Simulation summary

Q: What does ωB97M-V//r2SCAN+rVV10 give for Mo(CO)6 adsorbed on a full inhibitor layer of pivalic acid (bound by tBuCOOH + NH2* → C5H9O2* + NH3; 3.4 per nm²), less one molecule per cell, on amorphous Si3N4 with 4.3 NH2 and 4.3 NH per nm² (1.16 nm² cell) (remark: not checked against measurements; one patch of a glass that a learned potential made; the slab has a lower form)?
A: The molecular adsorption energy (negative if bound) is -0.66 eV.

Q: What does B2GP-PLYP-D3(BJ)//ωB97X-D3(BJ) give for gaseous RhOF2⁻ (triplet, anion of: difluorooxorhodium) (remark: the singlet is spin-contaminated, so the true gap is probably about twice this)?
A: The electronic energy of the singlet relative to the triplet is 0.32 eV.

Task: estimate the PW6B95-D3(BJ)//ωB97X-D3(BJ) result for the reaction of TiF4 with SiH4 to form Ti(SiH3)F3 and HF in the gas phase (remark: not checked against measurements).
Answer: activation enthalpy at 298 K (from separated reactants, singlet path) 203.5 kJ/mol

Q: What does r2SCAN on HSE06 geometries give for the F_C–N_C pair in 4H-SiC (4H polytype, charge +1, spin 1/2, on the hexagonal site of C and the quasi-cubic site of C, about C1 symmetry, nucleus: N with 4 Si at 1.83 to 1.94 Å, part of the defect, 3.95 Å from the atom with the most spin) (remark: this charge is never the stable one; in a test radical the isotropic part was over 25% off the all-electron value)?
A: The isotropic ¹⁴N hyperfine coupling a is 0.18 MHz and the axial ¹⁴N hyperfine coupling b (A∥ = a + 2b) is 0.10 MHz.

Q: What does rev-vdW-DF2 give for one Cs atom on free-standing monolayer 1H-TaS2 with one S vacancy in the upper face (where it lands from below) (remark: the same calculation in r2SCAN+rVV10 missed its lab check)?
A: The height above the sheet's mid-plane is -4.12 Å.

Q: What does PBEsol give for Al-substituted polar orthorhombic ZrO2 with Al on 6.25% of cation sites and 1.56% of the O sites vacant to compensate it ((001) film, -1% biaxial strain, Zr30Al2O63 SQS cell, single domain, axis 1 = long axis, axis 3 ∥ P (fluorite reference)) (remark: not checked against measurements)?
A: The piezoelectric constant d33,f of a clamped film (along its normal) is -2.96 pm/V.

Q: What does PBEsol give for (Ca, O)-codoped zb-AlN (Ca on 4.17% of cation sites, O on 4.17% of anion sites) (relaxed lattice parameters and positions (zero stress), one Al46Ca2N46O2 SQS, no configurational averaging) (remark: not checked against measurements)?
A: The energy relative to the wurtzite phase is 52.3 meV per formula unit.

Q: What does r2SCAN-D4/SMD//B3LYP-D4 give for the aqueous cleavage of the Ge-Si bond of Ge(SiH3)2(OH)-SiH3 (a cluster model of SiGe) by OH⁻ (3 further explicit waters, etchant at 1 mol/L, direct path with no adduct) (remark: this method missed its lab check; no saddle was found, so a constrained structure stands in for it)?
A: The Gibbs energy of the first transition state relative to the separated reactants (Ge-O forms, Ge-Si breaks and H transfer, 25 °C) is 90.1 kJ/mol.

Task: estimate the RPBE + Boltzmann transport result for body-centered cubic Nb (remark: the phonons aren't converged; the mean free path is too short for Boltzmann transport to be reliable).
Answer: phonon-limited resistivity at 295 K 17.6 μΩ cm, phonon-limited resistivity at 373 K 22.6 μΩ cm and phonon-limited resistivity at 673 K 40.5 μΩ cm

Task: estimate the optB88-vdW//rev-vdW-DF2 result for the reaction O2* → 2 O* on Ru(0001) precovered with 1.3 chd per nm² (1.59 nm² cell, chd: 1,3-cyclohexadiene) (remark: the same calculation in rev-vdW-DF2 missed its lab check on clean surfaces' barriers; the search may have missed a lower arrangement of the layer; the saddle is mainly another motion than the bond's breaking).
Answer: reverse activation barrier from the separately adsorbed products 3.73 eV

Task: estimate the r2SCAN result for the 30° basal-plane Shockley partial in InN (indium nitride) (P63mc) (Burgers vector 1/3⟨1-100⟩, line along ⟨11-20⟩, glide plane (0001), core structure: glide set, unreconstructed, dipole array with cores 17 Å apart) (remark: not checked against measurements; the cell has little or no gap, so it may not be converged).
Answer: smallest bond angle (at the N core) 95 degrees and largest bond angle (at the N core) 131 degrees

Q: What does scalar-relativistic Hartree-Fock give for an isolated system of one neutral cesium atom and one neutral osmium atom (lowest-energy state found, zero impact parameter, as a function of c.m. collision energy) (remark: not checked against measurements; lacks spin-orbit coupling, which matters here)?
A: The distance of closest approach (at 3 eV) is 2.250 Å, the distance of closest approach (at 10 eV) is 1.873 Å, the distance of closest approach (at 30 eV) is 1.584 Å and the distance of closest approach (at 100 eV) is 1.288 Å.